Simulation summary

One impact of a neutral 25 eV Ne atom on H-terminated Si(100)-(2×1) (one H per dimer atom) (normal incidence, impact parameter 1.92 Å to Si (1.2 Å below the top) and 0.14 Å to another Si (2.5 Å below the top), slab at 0 K, at the instant of peak force on the projectile) was studied in r²SCAN (remark: not checked against measurements; one trajectory, not a mean), where its potential energy with respect to the substrate at rest and the projectile at infinite separation equals 16.02 eV.